{"formula": "hexagonal Sc3In", "sg": "P6_3/mmc, #194", "xc": "r2SCAN+rVV10", "enthalpy of formation [eV per atom]": -0.37}
{"formula": "V2MnFe", "sg": "Fm-3m, #225", "xc": "DFT-r2SCAN", "remark": "doubtful", "magnetization M [μB per atom]": 0.25}
{"formula": "Ba2In6BiSb", "sg": "Amm2", "xc": "DFT-PBEsol", "average distance from Sb to its 5 nearest neighbors [Å]": 3.096}
{"formula": "InGa4P5", "sg": "R3m, #160", "xc": "DFT-r2SCAN", "a-axis lattice constant [Å]": 3.916, "cell length c [Å]": 48.15, "theoretical density [g/cm^3]": 4.274, "mean distance to the closest neighbouring atom [Å]": 2.373, "d_min(Ga–first shell) [Å]": 2.348, "d_max from Ga to its first coordination shell [Å]": 2.387}
{"formula": "La2PdTe", "sg": "R-3m, #166", "xc": "DFT-r2SCAN", "enthalpy of formation [eV per atom]": -1.27}
{"formula": "Sc4AsSb2Bi", "sg": "P2/m, #10", "case": "(001)-plane biaxial strain: -3.6%", "xc": "DFT (LDA)", "calculated VBM–CBM gap [eV]": 0.00}
{"formula": "Cd2MgS2Te", "sg": "P3m1, #156", "xc": "DFT-r2SCAN", "theoretical density [g/cm^3]": 4.414, "mean distance to the closest neighbouring atom [Å]": 2.579, "a-axis lattice constant [Å]": 4.263, "cell length c [Å]": 10.54, "average Mg-site bond length (4 nearest neighbors) [Å]": 2.606}
{"formula": "Hg2Ag3", "sg": "C2/m", "xc": "DFT-PBEsol", "bulk modulus K [GPa]": 99}